Simulation summary

At the optB86b-vdW on r²SCAN geometries level, Rh migration by the interstitial mechanism in W (Pm-3n) (remark: not checked against measurements; activation energies built on it missed their lab check) shows a 3D migration barrier of 0.42 eV. According to r2SCAN, Sc_Hf–Ta_Hf in Hf1 O4 Zr1 (Pc) (ordered alloy, ground-state structure in each charge state) (remark: one charge would lose its carrier to a band; not checked against measurements) has an ε(0/+) − E_v of -0.03 eV, a pressure coefficient of ε(+1/0) − E_V of -1 meV/GPa and a pressure coefficient of E_C − ε(+1/0) of 14 meV/GPa.